Calculated properties

A surface F atom (bonded to Hf; 0.5 Å below the adsorbate-free surface's top heavy atom) beside intact adsorbed SiHMe3 on fluorinated monoclinic HfO2(-111), with 18.3 F per nm² (coverage 0.76 per nm²) was studied in HSE06 ΔSCF on r2SCAN+rVV10 geometries (remark: its lab check passed, but had no case like this; the surface is metastable, as it has a lower form; a bond of the surface opens), where its binding energy E_b of the fluorine 1s level with respect to the vacuum level of the surface without adsorbates (calibrated to one measured line) equals 691.19 eV.